Relaxed structures from a DFT study of a Si vacancy near the interface of HfO2 on Si(001)

They can include metastable forms and reference structures, such as a clean host or a free molecule. Learned potentials proposed many of the starting structures, and made any amorphous part.

A periodic cell (H4Hf39O90Si103, charge +2), relaxed in r2SCAN:
236
Lattice="10.8885 0 0 0 10.8885 0 -0.3885 -0.5417 31.6355" pbc="T T T"
O 1.496 9.484 0.123
O 6.647 9.736 0.13
O 1.205 4.18 0.38
Si 7.703 8.474 0.415
Si 0.264 10.533 0.367
Si 5.59 0.038 0.577
Si 2.44 3.118 0.574
Si 0.011 5.26 0.68
Si 2.551 8.354 0.657
Si 5.996 5.027 0.788
Si 7.696 3.357 0.973
Si 1.25 1.384 1.708
Si 9.411 9.523 1.741
Si 4.087 4.143 1.915
Si 1.265 6.818 1.92
Si 4.047 9.639 1.879
Si 6.751 1.484 2.003
Si 6.814 6.894 1.992
Si 9.422 4.335 2.254
Si 10.848 8.309 3.082
Si 8.141 0.025 3.198
Si 2.598 0.072 3.169
Si 10.781 2.678 3.219
Si 2.694 5.493 3.246
Si 5.321 8.202 3.227
Si 5.337 2.768 3.346
Si 8.186 5.877 3.68
Si 1.316 4.041 4.517
Si 6.757 9.507 4.523
Si 9.451 1.341 4.613
Si 3.962 1.362 4.62
Si 3.99 6.843 4.627
Si 1.246 9.566 4.578
Si 6.729 4.191 4.66
Si 8.065 7.922 5.718
Si 5.358 -0.05 5.926
Si 8.046 2.701 5.931
Si 2.588 8.173 5.929
Si 10.752 -0.044 5.963
Si 2.595 2.688 5.999
Si 0.007 5.276 6.011
Si 5.282 5.435 6.003
Si 9.39 9.349 7.181
Si 1.218 1.318 7.311
Si 6.684 1.322 7.289
Si 3.948 4.04 7.343
Si 9.398 4.04 7.291
Si 1.235 6.793 7.29
Si 6.701 6.778 7.272
Si 3.971 9.505 7.277
Si 8.03 -0.122 8.589
Si 2.605 -0.036 8.635
Si 8.051 5.421 8.634
Si 5.319 8.138 8.629
Si 5.325 2.666 8.679
Si 10.771 2.678 8.669
Si 2.579 5.388 8.69
Si 10.736 8.106 8.66
Si 3.923 1.314 10.019
Si 9.383 1.288 9.961
Si 6.696 4.064 9.983
Si 9.387 6.743 10.033
Si 3.971 6.77 10.007
Si 1.24 9.488 9.975
Si 6.641 9.48 10.013
Si 1.204 4.036 10.052
Si -0.105 -0.029 11.325
Si 8.044 2.697 11.321
Si 2.589 8.132 11.35
Si 5.257 -0.053 11.382
Si 2.571 2.66 11.406
Si 5.324 5.378 11.367
Si 10.739 5.393 11.419
Si 7.968 8.074 11.363
Si 6.6 1.408 12.625
Si 9.374 9.481 12.58
Si 3.96 4.021 12.725
Si 1.267 6.753 12.719
Si 1.208 1.303 12.785
Si 9.381 4.019 12.778
Si 6.636 6.712 12.798
Si 3.9 9.465 12.777
Si 7.999 0.021 13.809
Si 10.706 8.131 13.949
Si 5.288 2.676 14.133
Si 2.66 5.394 14.095
Si 5.226 8.06 14.137
Si 2.554 -0.055 14.184
Si -0.117 2.698 14.165
Si 8.001 5.333 14.188
Si 6.681 9.573 15.143
Si 9.243 1.301 15.297
Si 9.469 6.744 15.386
Si 1.127 9.4 15.425
Si 1.314 4.071 15.503
Si 3.966 1.287 15.552
Si 6.603 4.003 15.608
Si 3.926 6.706 15.636
Si 8.102 8.311 16.425
Si 10.32 10.573 16.548
Si 5.546 -0.039 16.743
Si 0.331 5.844 16.701
Si 1.981 7.596 16.653
Si 7.684 2.267 16.79
Si 2.902 2.939 16.885
Si 5.136 5.181 17.099
O 9.174 9.452 17.179
O 6.635 1.08 17.314
O 6.963 7.622 17.313
O 4.021 3.997 17.551
O 4.979 9.868 17.944
O 10.562 0.409 18.003
H 8.384 2.806 17.98
H 2.153 8.027 18.056
O -0.041 5.391 18.203
O 2.333 2.297 18.274
O 5.716 5.737 18.526
Hf 5.943 7.977 19.024
Hf 9.197 10.211 19.286
Hf 0.962 1.376 19.447
O 7.681 8.968 19.389
O 1.63 10.266 19.518
O 3.87 7.857 19.555
Hf 3.632 9.968 19.685
O 10.54 2.816 19.766
O 8.54 6.136 19.826
O 8.048 0.872 19.861
O 4.292 1.029 19.92
Hf 10.071 4.837 19.942
O 5.936 2.993 19.999
Hf 3.909 3.14 20.19
O 10.078 8.718 20.275
Hf 6.787 4.933 20.427
O 2.437 4.525 20.465
O 8.463 3.756 20.63
O 5.443 9.689 20.6
O 6.48 7.115 20.741
O 10.449 0.355 20.766
Hf 6.21 0.855 20.754
O 4.77 5.033 21.034
O 2.051 1.942 21.055
Hf 3.284 6.581 21.108
Hf 8.353 7.827 21.152
Hf 9.163 1.99 21.356
O 0.297 5.253 21.52
Hf 0.811 9.548 21.451
O 1.469 7.617 21.563
O 2.9 10.049 21.616
O 7.561 9.887 21.877
O 7.26 1.927 22.151
O 4.027 2.842 22.226
Hf 1.607 3.781 22.259
O 4.363 7.636 22.301
O 9.081 6.32 22.401
O -0.272 2.799 22.541
O 6.852 4.924 22.476
O 5.208 0.436 22.627
Hf 3.169 0.852 22.713
Hf 5.647 9.069 22.72
O 10.113 8.706 22.815
O 2.987 5.398 22.913
Hf 0.102 6.736 22.978
Hf 4.976 4.496 23.205
O 7.368 7.95 23.244
O 1.001 -0.306 23.265
O 9.164 0.753 23.381
O 1.989 2.223 23.657
Hf 8.569 9.737 23.694
O 0.804 5.012 24.036
Hf 7.768 5.995 23.997
Hf 0.159 1.452 24.068
Hf 6.743 1.483 24.06
O 1.578 7.686 24.332
O 5.997 3.255 24.404
O 3.249 -0.281 24.46
O 5.653 5.976 24.492
O 6.607 10.349 24.452
O 4.918 8.548 24.723
O 9.871 6.639 24.823
Hf 2.564 5.943 24.918
O 3.611 4.187 25.065
O 8.489 4.405 25.178
Hf 1.593 9.556 25.192
O 5.065 1.341 25.544
O 0.184 2.83 25.524
O 7.955 1.51 25.738
Hf 10.445 4.77 25.741
O 8.805 9.588 25.685
O 0.685 0.379 25.786
Hf 4.777 10.261 25.814
O 7.574 6.991 25.862
Hf 5.595 7.222 26.091
Hf 4.311 2.969 26.407
O 1.347 5.573 26.514
O 3.59 6.756 26.497
Hf 9.34 7.738 26.546
O 0.283 8.694 26.716
O 3.033 9.391 26.695
Hf 7.707 3.305 26.801
O 5.843 4.209 26.895
O 6.16 9.181 27.029
Hf 7.956 -0.11 27.251
Hf 0.411 1.808 27.339
O 2.433 2.678 27.342
O 9.692 3.355 27.339
O 9.847 5.964 27.502
O 4.395 0.337 27.893
O 9.768 0.458 27.854
O 7.042 1.733 27.972
Hf 2.194 6.574 28.077
O 5.979 6.759 28.154
O 8.83 8.86 28.205
O 1.373 0.172 28.534
Hf -0.149 9.677 28.646
Hf 3.025 9.856 28.617
O 7.755 4.35 28.716
O 4.658 2.971 28.776
O 3.578 5.296 28.773
Hf 5.771 4.893 28.889
O 1.602 8.38 28.943
Hf 9.975 4.579 29.011
O 6.928 -0.407 29.119
O 0.44 2.928 29.096
Hf 6.382 8.524 29.142
Hf 5.562 1.16 29.212
Hf 2.416 3.59 29.157
O 1.091 5.311 29.188
O 4.454 8.742 29.453
O 7.48 7.444 30.529
O 10.177 10.18 30.527
O 2.717 2.431 30.751
O 4.752 0.342 30.903
O 5.497 4.886 30.865
O 9.727 5.045 30.956
H 7.813 2.526 31.221
H 2.753 7.059 31.154

A periodic cell (H4Hf39O90Si103, charge +2), relaxed in r2SCAN:
236
Lattice="10.8885 0 0 0 10.8885 0 -0.3885 -0.5417 31.6355" pbc="T T T"
O 1.493 9.49 0.12
O 6.627 9.703 0.061
O 1.161 4.109 0.427
Si 7.754 8.503 0.406
Si 0.262 10.554 0.354
Si 5.587 0.012 0.545
Si 2.458 3.115 0.594
Si 2.554 8.338 0.6
Si 0.028 5.25 0.709
Si 6.088 5.078 0.87
Si 7.738 3.393 1.09
Si 1.28 1.363 1.706
Si 9.464 9.556 1.68
Si 4.113 4.177 1.906
Si 1.292 6.842 1.872
Si 4.067 9.591 1.853
Si 6.761 1.454 1.976
Si 7.018 6.912 2.11
Si 9.423 4.391 2.411
Si 10.638 8.084 3.094
Si 2.537 -0.051 3.175
Si 8.149 -0.006 3.166
Si 10.822 2.674 3.237
Si 2.671 5.484 3.222
Si 5.383 8.181 3.236
Si 5.222 2.63 3.279
Si 9 6.493 3.862
Si 1.3 4.063 4.534
Si 1.137 9.429 4.495
Si 6.745 9.54 4.535
Si 3.856 1.263 4.607
Si 9.468 1.301 4.58
Si 3.977 6.84 4.585
Si 6.511 3.866 4.745
Si 10.678 5.401 5.774
Si 8.031 7.978 5.76
Si 5.322 -0.051 5.92
Si 10.759 -0.095 5.922
Si 8.088 2.643 5.929
Si 5.301 5.45 5.943
Si 2.54 8.143 5.891
Si 2.575 2.684 5.968
Si 9.401 4.071 7.23
Si 1.149 6.751 7.198
Si 9.373 9.37 7.19
Si 3.925 9.482 7.243
Si 1.198 1.301 7.27
Si 6.647 1.308 7.286
Si 3.947 4.024 7.301
Si 6.69 6.776 7.26
Si 8.014 -0.119 8.591
Si 2.585 -0.041 8.611
Si 10.742 2.681 8.612
Si 2.534 5.394 8.612
Si 8.038 5.405 8.608
Si 5.279 8.122 8.605
Si 10.731 8.098 8.628
Si 5.315 2.676 8.666
Si 9.369 1.303 9.936
Si 3.907 1.307 9.991
Si 1.196 4.018 9.999
Si 6.682 4.067 9.97
Si 9.377 6.739 9.999
Si 3.925 6.755 9.967
Si 1.223 9.481 9.951
Si 6.611 9.467 9.987
Si -0.123 -0.028 11.3
Si 8.033 2.701 11.31
Si 5.294 5.38 11.339
Si 2.571 8.127 11.329
Si 7.955 8.069 11.336
Si 5.243 -0.057 11.363
Si 2.556 2.655 11.378
Si 10.736 5.385 11.382
Si 6.589 1.405 12.606
Si 9.358 9.48 12.554
Si 3.942 4.017 12.701
Si 1.253 6.748 12.696
Si 1.194 1.301 12.761
Si 9.375 4.021 12.756
Si 6.616 6.71 12.769
Si 3.885 9.461 12.755
Si 7.989 0.019 13.799
Si 10.691 8.129 13.93
Si -0.125 2.699 14.148
Si 5.276 2.677 14.115
Si 2.646 5.392 14.08
Si 5.216 8.061 14.121
Si 2.542 -0.056 14.166
Si 7.989 5.34 14.166
Si 6.667 9.574 15.13
Si 9.236 1.303 15.284
Si 9.455 6.748 15.371
Si 1.113 9.4 15.407
Si 3.955 1.287 15.532
Si 1.302 4.071 15.49
Si 6.592 4.007 15.587
Si 3.916 6.707 15.619
Si 8.094 8.319 16.424
Si 10.313 10.579 16.544
Si 1.973 7.599 16.639
Si 5.537 -0.035 16.737
Si 0.319 5.847 16.694
Si 7.676 2.275 16.775
Si 2.895 2.94 16.875
Si 5.131 5.187 17.093
O 9.165 9.459 17.172
O 6.627 1.087 17.296
O 6.958 7.632 17.314
O 4.016 3.999 17.529
O 4.975 9.877 17.939
O 10.562 0.41 18
H 8.372 2.815 17.967
H 2.155 8.034 18.041
O -0.05 5.395 18.195
O 2.324 2.293 18.256
O 5.708 5.741 18.519
Hf 5.942 7.983 19.031
Hf 9.198 10.22 19.29
O 7.683 8.975 19.391
Hf 0.966 1.385 19.451
O 1.633 10.276 19.52
O 3.871 7.867 19.558
Hf 3.636 9.981 19.689
O 10.541 2.824 19.766
O 8.546 6.142 19.834
O 8.052 0.882 19.868
O 4.303 1.04 19.925
Hf 10.077 4.844 19.948
O 5.945 3.005 20.009
Hf 3.921 3.15 20.215
O 10.078 8.729 20.283
Hf 6.794 4.938 20.441
O 2.446 4.537 20.474
O 8.472 3.766 20.645
O 5.447 9.694 20.602
O 6.484 7.116 20.741
O 10.453 0.365 20.766
Hf 6.217 0.856 20.768
O 4.778 5.044 21.047
O 2.061 1.957 21.055
Hf 3.288 6.594 21.118
Hf 8.354 7.836 21.158
Hf 9.169 1.996 21.368
O 0.302 5.266 21.526
Hf 0.816 9.561 21.457
O 1.475 7.629 21.567
O 2.905 10.059 21.617
O 7.562 9.902 21.882
O 7.264 1.934 22.168
O 4.038 2.853 22.242
Hf 1.614 3.797 22.27
O 4.371 7.649 22.309
O 9.087 6.337 22.409
O -0.263 2.813 22.544
O 6.859 4.93 22.491
O 5.209 0.441 22.631
Hf 3.17 0.857 22.724
Hf 5.65 9.083 22.738
O 10.126 8.723 22.827
O 2.993 5.415 22.923
Hf 0.109 6.749 22.987
Hf 4.98 4.518 23.221
O 7.374 7.964 23.246
O 1.019 -0.282 23.263
O 9.183 0.761 23.38
O 1.997 2.239 23.662
Hf 8.575 9.752 23.7
O 0.812 5.03 24.049
Hf 7.778 6.009 24.011
Hf 0.167 1.469 24.077
Hf 6.74 1.502 24.081
O 1.592 7.702 24.333
O 5.985 3.273 24.44
O 3.266 -0.28 24.461
O 5.668 5.99 24.509
O 6.614 10.365 24.458
O 4.936 8.553 24.741
O 9.881 6.653 24.833
Hf 2.57 5.966 24.935
O 3.616 4.21 25.068
O 8.497 4.422 25.194
Hf 1.604 9.569 25.2
O 5.066 1.348 25.548
O 0.197 2.851 25.532
O 7.961 1.532 25.74
O 8.81 9.604 25.689
O 0.705 0.399 25.786
Hf 10.455 4.79 25.758
Hf 4.787 10.267 25.828
O 7.588 7.01 25.87
Hf 5.612 7.23 26.12
Hf 4.343 2.999 26.399
O 1.358 5.596 26.535
O 3.604 6.766 26.518
Hf 9.355 7.756 26.559
O 0.294 8.712 26.702
O 3.042 9.41 26.703
Hf 7.72 3.324 26.824
O 5.859 4.235 26.93
O 6.169 9.19 27.047
Hf 7.969 -0.099 27.262
Hf 0.436 1.829 27.344
O 2.472 2.708 27.348
O 9.708 3.377 27.351
O 9.854 5.983 27.52
O 9.782 0.489 27.842
O 4.41 0.354 27.896
O 7.047 1.741 27.973
Hf 2.218 6.594 28.106
O 6.008 6.765 28.18
O 8.849 8.89 28.207
O 1.396 0.203 28.516
Hf -0.131 9.711 28.641
Hf 3.041 9.876 28.63
O 7.773 4.351 28.744
O 4.69 2.996 28.832
O 3.604 5.32 28.816
Hf 5.795 4.909 28.948
O 1.607 8.408 28.937
Hf 9.992 4.59 29.031
O 6.941 -0.396 29.133
O 0.464 2.949 29.096
Hf 5.57 1.169 29.218
Hf 2.441 3.609 29.168
O 1.106 5.332 29.211
Hf 6.392 8.534 29.175
O 4.45 8.723 29.433
O 7.523 7.437 30.528
O 10.226 10.243 30.497
O 2.719 2.451 30.76
O 4.72 0.314 30.878
O 5.582 4.946 30.943
O 9.721 4.994 30.989
H 2.779 7.109 31.071
H 7.957 2.595 31.377

A periodic cell (H4Hf39O90Si103), relaxed in r2SCAN:
236
Lattice="10.8885 0 0 0 10.8885 0 -0.3885 -0.5417 31.6355" pbc="T T T"
O 1.219 4.109 0.232
Si 7.62 8.366 0.407
Si 5.331 10.672 0.42
Si 2.474 3.097 0.541
Si 0.074 10.603 0.55
Si 10.86 5.093 0.642
Si 7.465 3.144 0.771
Si 5.975 5.026 0.819
Si 2.336 8.181 0.863
O 0.935 9.192 1.091
Si 1.34 1.347 1.706
Si 9.115 9.669 1.694
Si 6.47 1.331 1.847
Si 4.015 4.177 1.924
Si 3.973 9.46 1.92
Si 9.33 3.946 1.957
Si 1.144 6.562 2.024
Si 6.967 6.761 2.11
Si 0.079 8.557 2.632
Si 10.758 2.54 3.142
Si 2.628 0.043 3.2
Si 7.867 0.019 3.218
Si 5.228 2.721 3.283
Si 5.362 8.087 3.271
Si 2.588 5.365 3.366
Si 8.434 5.411 3.603
Si 1.159 9.584 4.478
Si 9.32 1.309 4.551
Si 3.872 1.397 4.641
Si 1.08 4.006 4.552
Si 6.681 4.093 4.585
Si 3.911 6.805 4.629
Si 6.646 9.485 4.649
Si 10.313 5.431 5.539
Si 8.146 8.065 5.804
Si 10.635 -0.058 5.915
Si 5.212 -0.039 5.937
Si 7.931 2.645 5.932
Si 2.435 8.15 5.866
Si 2.452 2.719 5.974
Si 5.283 5.436 5.956
Si 0.93 6.756 7.067
Si 9.268 4.089 7.196
Si 6.655 6.88 7.218
Si 1.097 1.327 7.273
Si 6.549 1.322 7.307
Si 3.847 4.095 7.285
Si 3.805 9.499 7.251
Si 9.234 9.505 7.279
Si 2.39 5.463 8.537
Si 2.475 -0.018 8.612
Si 5.199 2.717 8.649
Si 10.644 2.745 8.584
Si 7.936 5.456 8.576
Si 5.2 8.144 8.585
Si 10.624 8.141 8.587
Si 7.927 -0.008 8.666
Si 6.591 4.114 9.949
Si 3.816 6.798 9.935
Si 1.13 9.495 9.947
Si 3.819 1.336 9.987
Si 9.29 1.398 9.973
Si 1.114 4.074 9.974
Si 9.294 6.769 9.981
Si 6.528 9.502 9.989
Si 10.687 0.016 11.287
Si 7.955 2.786 11.322
Si 5.202 5.428 11.311
Si 7.881 8.102 11.322
Si 2.498 8.168 11.325
Si 5.17 -0.018 11.356
Si 2.475 2.705 11.353
Si 10.664 5.431 11.367
Si 9.29 9.516 12.549
Si 6.53 1.447 12.601
Si 3.874 4.053 12.689
Si 1.189 6.785 12.695
Si 1.13 1.343 12.752
Si 9.311 4.085 12.768
Si 6.545 6.747 12.756
Si 3.823 9.501 12.757
Si 7.938 0.067 13.788
Si 10.636 8.171 13.922
Si 5.218 2.719 14.102
Si 10.711 2.746 14.143
Si 2.597 5.432 14.074
Si 5.166 8.105 14.116
Si 2.488 -0.006 14.158
Si 7.934 5.399 14.168
Si 6.639 9.609 15.13
Si 9.198 1.337 15.286
Si 9.422 6.785 15.381
Si 1.072 9.436 15.398
Si 3.919 1.318 15.54
Si 1.273 4.103 15.5
Si 6.55 4.042 15.577
Si 3.881 6.739 15.623
Si 8.081 8.366 16.411
Si 10.294 -0.267 16.542
Si 1.939 7.638 16.637
Si 5.518 0.001 16.731
Si 0.295 5.881 16.694
Si 7.639 2.313 16.764
Si 2.886 2.979 16.879
Si 5.117 5.221 17.093
O 9.144 9.508 17.189
O 6.593 1.13 17.314
O 6.956 7.672 17.32
O 4.008 4.031 17.57
O 10.578 0.43 18.013
H 8.333 2.864 17.957
H 2.121 8.072 18.042
O 4.985 9.907 17.956
O -0.045 5.427 18.211
O 2.343 2.333 18.285
O 5.722 5.765 18.524
Hf 5.972 8.008 19.03
Hf 9.223 10.231 19.303
O 7.72 8.977 19.408
Hf 0.991 1.397 19.45
O 1.672 10.3 19.537
O 3.906 7.899 19.575
Hf 3.679 10.007 19.695
O 10.574 2.842 19.786
O 8.576 6.151 19.85
O 8.081 0.898 19.885
O 4.321 1.073 19.938
O 5.972 3.017 20.028
Hf 10.116 4.862 19.96
Hf 3.934 3.179 20.18
O 10.117 8.747 20.305
Hf 6.831 4.962 20.434
O 2.485 4.572 20.478
O 8.504 3.778 20.648
O 5.496 9.741 20.616
O 6.517 7.133 20.747
O 10.487 0.381 20.784
Hf 6.242 0.921 20.771
O 4.821 5.069 21.047
O 2.084 1.981 21.059
Hf 3.345 6.627 21.131
Hf 8.387 7.85 21.172
Hf 9.215 2.016 21.378
O 0.351 5.276 21.542
Hf 0.863 9.585 21.473
O 1.527 7.65 21.575
O 2.953 10.076 21.629
O 7.646 9.881 21.891
O 7.32 1.95 22.191
O 4.052 2.891 22.224
Hf 1.673 3.812 22.277
O 4.426 7.679 22.331
O 9.154 6.352 22.421
O 6.912 4.939 22.491
O 5.261 0.477 22.642
O -0.218 2.826 22.566
Hf 3.218 0.875 22.728
Hf 5.719 9.115 22.746
O 3.048 5.446 22.926
O 10.206 8.739 22.859
Hf 0.177 6.768 22.996
Hf 5.024 4.534 23.207
O 1.091 -0.242 23.268
O 7.431 7.956 23.256
O 9.228 0.772 23.416
O 2.056 2.259 23.675
Hf 8.64 9.751 23.725
Hf 7.858 5.999 24.018
Hf 0.226 1.483 24.092
Hf 6.823 1.491 24.111
O 0.888 5.046 24.062
O 1.668 7.739 24.344
O 5.968 3.239 24.416
O 6.697 10.359 24.426
O 3.346 -0.249 24.481
O 5.76 5.981 24.523
O 9.969 6.657 24.847
O 5.011 8.577 24.764
Hf 2.64 6.006 24.946
O 3.682 4.249 25.06
O 8.577 4.413 25.233
Hf 1.707 9.592 25.248
O 5.179 1.323 25.605
O 0.3 2.862 25.551
O 8.886 9.617 25.722
O 0.753 0.398 25.799
O 8.027 1.515 25.791
Hf 10.555 4.805 25.776
O 7.691 7.035 25.848
Hf 4.835 10.264 25.895
Hf 5.718 7.244 26.111
Hf 4.451 3.017 26.35
O 3.711 6.807 26.495
O 1.457 5.66 26.558
Hf 9.442 7.766 26.573
O 0.391 8.709 26.728
O 3.103 9.492 26.774
Hf 7.849 3.284 26.888
O 5.983 4.171 26.937
O 6.273 9.187 27.07
O 2.606 2.699 27.347
Hf 8.067 -0.146 27.351
Hf 0.542 1.824 27.366
O 9.832 3.382 27.374
O 9.938 5.993 27.522
O 9.876 0.502 27.916
O 4.565 0.321 27.954
O 7.157 1.683 28.06
Hf 2.42 6.662 28.132
O 6.183 6.708 28.13
O 8.972 8.901 28.231
O 1.504 0.215 28.522
Hf 0.021 9.688 28.64
O 3.754 5.29 28.742
O 7.884 4.31 28.769
Hf 3.191 9.935 28.803
O 4.824 2.963 28.892
Hf 10.169 4.626 29.027
Hf 5.922 4.879 28.959
O 1.711 8.45 28.985
O 0.609 2.971 29.089
O 6.99 -0.476 29.234
Hf 2.588 3.608 29.165
O 1.272 5.366 29.196
O 4.392 8.384 29.205
Hf 6.38 8.453 29.197
Hf 5.693 1.156 29.31
O 7.525 7.36 30.522
O 4.416 -0.089 30.625
O -0.3 9.963 30.593
O 2.843 2.412 30.749
H 7.268 2.288 30.914
O 5.53 4.998 30.911
O 9.796 5.088 30.919
H 2.168 7.451 31.052
O 6.015 8.938 31.573

A periodic cell (H4Hf39O90Si103), relaxed in r2SCAN:
236
Lattice="10.8885 0 0 0 10.8885 0 -0.3885 -0.5417 31.6355" pbc="T T T"
O 1.295 9.189 0.165
Si 7.525 8.473 0.296
Si 5.339 10.799 0.354
O 1.37 4.424 0.529
Si 0.166 10.327 0.472
Si 2.472 3.193 0.624
Si 2.379 8.151 0.824
Si 7.636 3.3 0.855
Si 6.023 5.063 0.856
Si 0.064 5.371 0.863
Si 1.305 1.256 1.595
Si 6.589 1.405 1.749
Si 9.206 9.273 1.763
Si 3.96 9.534 1.788
Si 4.106 4.177 1.983
Si 6.75 7.03 1.972
Si 9.512 4.005 2.093
Si 1.15 7.039 2.451
Si 7.948 -0.043 3.045
Si 2.599 -0.031 3.102
Si -0.023 2.442 3.118
Si 5.204 8.196 3.225
Si 5.367 2.699 3.293
Si 2.635 5.434 3.345
Si 8.638 7.449 3.363
Si 8.925 5.24 3.976
Si 1.293 9.148 4.211
Si 9.421 1.149 4.462
Si 1.293 3.856 4.502
Si 6.54 9.615 4.506
Si 3.93 1.305 4.554
Si 6.889 4.029 4.624
Si 4.032 6.715 4.654
Si 7.966 8.162 5.606
Si 10.622 5.093 5.717
Si 10.783 10.552 5.672
Si 5.211 -0.05 5.928
Si 8.083 2.478 5.921
Si 2.589 2.579 5.928
Si 5.396 5.303 5.922
Si 2.56 8.033 5.868
Si 1.206 1.108 7.13
Si 1.086 6.622 7.086
Si 6.772 6.727 7.135
Si 9.37 9.346 7.113
Si 3.914 9.385 7.236
Si 6.642 1.213 7.279
Si 9.425 3.835 7.271
Si 3.961 3.957 7.253
Si 2.513 5.314 8.528
Si 8.077 5.318 8.52
Si 5.335 8.019 8.528
Si 10.696 7.994 8.524
Si -0.104 2.481 8.575
Si 5.308 2.602 8.633
Si 2.564 10.738 8.572
Si 8.028 10.699 8.562
Si 3.905 1.215 9.949
Si 9.383 1.195 9.936
Si 1.219 3.903 9.937
Si 6.692 4.01 9.912
Si 9.386 6.641 9.949
Si 3.934 6.671 9.892
Si 1.198 9.37 9.895
Si 6.637 9.369 9.946
Si -0.122 -0.141 11.281
Si 5.26 -0.141 11.308
Si 2.574 2.573 11.338
Si 8.049 2.643 11.262
Si -0.131 5.287 11.318
Si 5.299 5.31 11.29
Si 2.584 8.045 11.268
Si 7.972 7.972 11.296
Si 9.362 9.382 12.543
Si 6.606 1.334 12.564
Si 1.268 6.665 12.648
Si 1.208 1.22 12.727
Si 3.957 3.939 12.668
Si 9.388 3.958 12.725
Si 6.624 6.637 12.736
Si 3.896 9.388 12.715
Si 8.002 -0.052 13.765
Si 10.715 8.049 13.905
Si 2.663 5.322 14.04
Si 2.562 -0.121 14.138
Si -0.105 2.632 14.11
Si 5.297 2.612 14.082
Si 8.007 5.282 14.138
Si 5.235 8.001 14.087
Si 6.683 9.518 15.124
Si 9.258 1.235 15.253
Si 9.469 6.694 15.363
Si 1.128 9.341 15.39
Si 3.972 1.234 15.52
Si 1.317 4.017 15.469
Si 6.606 3.955 15.565
Si 3.931 6.643 15.584
Si 8.131 8.287 16.414
Si 10.342 10.54 16.546
Si 1.994 7.538 16.615
Si 5.561 -0.071 16.724
Si 7.705 2.227 16.733
Si 0.335 5.793 16.678
Si 2.917 2.901 16.853
Si 5.149 5.147 17.078
O 9.192 9.429 17.19
O 6.662 1.043 17.286
O 7.01 7.613 17.34
O 4.036 3.958 17.534
H 8.415 2.767 17.92
O 10.591 0.39 18.005
H 2.196 7.958 18.021
O 5.008 9.867 17.965
O 2.323 2.278 18.242
O -0.033 5.377 18.197
O 5.717 5.726 18.508
Hf 5.962 8.001 19.01
Hf 9.211 10.242 19.304
O 7.688 9.007 19.409
Hf 0.986 1.402 19.46
O 3.898 7.908 19.585
O 1.665 10.303 19.565
Hf 3.673 10.022 19.725
O 10.569 2.848 19.791
O 8.077 0.916 19.89
O 4.33 1.084 19.935
O 8.591 6.173 19.875
Hf 10.12 4.873 19.968
O 5.967 3.035 20.059
Hf 3.936 3.193 20.233
O 10.085 8.772 20.333
O 2.469 4.587 20.491
Hf 6.823 4.972 20.453
O 5.47 9.75 20.649
O 8.504 3.798 20.658
O 6.503 7.132 20.719
O 10.472 0.397 20.787
Hf 6.245 0.909 20.799
O 2.079 2.001 21.069
O 4.805 5.087 21.066
Hf 3.327 6.65 21.151
Hf 8.355 7.871 21.178
Hf 9.205 2.031 21.392
Hf 0.843 9.622 21.509
O 0.329 5.317 21.56
O 1.511 7.686 21.604
O 2.937 10.11 21.661
O 7.597 9.961 21.904
O 7.306 1.974 22.201
O 4.028 2.925 22.264
Hf 1.649 3.854 22.299
O 4.424 7.697 22.335
O 6.898 4.995 22.505
O 9.132 6.407 22.455
O -0.237 2.865 22.573
O 5.222 0.516 22.665
Hf 3.177 0.918 22.764
Hf 5.674 9.168 22.773
O 10.184 8.793 22.887
O 3.02 5.476 22.955
Hf 0.153 6.814 23.028
Hf 5.012 4.584 23.238
O 7.393 8.013 23.244
O 1.052 -0.179 23.294
O 9.211 0.821 23.431
O 2.019 2.319 23.705
Hf 8.606 9.806 23.73
Hf 7.832 6.061 24.044
Hf 0.19 1.551 24.137
Hf 6.798 1.558 24.128
O 0.853 5.101 24.098
O 5.995 3.318 24.415
O 1.632 7.794 24.38
O 3.275 -0.177 24.52
O 5.722 6.051 24.528
O 6.665 10.425 24.462
O 4.94 8.66 24.758
O 9.938 6.726 24.881
Hf 2.608 6.054 24.98
O 3.668 4.302 25.131
O 8.548 4.5 25.272
Hf 1.627 9.651 25.298
O 5.131 1.414 25.611
O 0.231 2.935 25.594
O 8.859 9.7 25.724
O 8.007 1.61 25.804
Hf 10.527 4.891 25.835
O 7.644 7.132 25.845
O 0.721 0.488 25.853
Hf 4.764 10.35 25.897
Hf 5.665 7.324 26.101
Hf 4.392 3.069 26.451
O 3.666 6.893 26.516
O 1.422 5.747 26.595
Hf 9.398 7.845 26.602
O 0.327 8.797 26.776
O 3.029 9.569 26.806
Hf 7.817 3.384 26.915
O 5.95 4.253 26.96
O 6.193 9.265 27.054
Hf 8.008 -0.046 27.325
Hf 0.47 1.919 27.428
O 2.506 2.79 27.406
O 9.799 3.495 27.438
O 9.885 6.088 27.578
O 4.46 0.432 27.932
O 9.8 0.586 27.935
O 7.084 1.795 28.049
O 6.103 6.793 28.106
Hf 2.381 6.784 28.172
O 8.868 8.988 28.23
O 1.393 0.302 28.626
Hf -0.107 9.781 28.745
O 4.74 3.06 28.844
O 7.848 4.421 28.82
O 3.7 5.407 28.8
Hf 3.088 10.024 28.827
Hf 5.874 4.983 28.969
O 1.618 8.553 29.039
Hf 10.1 4.742 29.127
Hf 6.303 8.559 29.147
O 6.899 -0.36 29.171
O 0.522 3.079 29.186
Hf 2.5 3.74 29.208
O 1.208 5.479 29.205
O 4.304 8.472 29.189
Hf 5.604 1.243 29.271
O 7.407 7.388 30.43
O 4.336 0.04 30.594
O 10.137 10.11 30.615
O 2.771 2.572 30.793
O 5.526 4.963 30.931
H 7.609 2.557 31.033
O 9.907 5.239 31.076
H 2.518 6.702 31.4
O 6.05 9.142 31.413
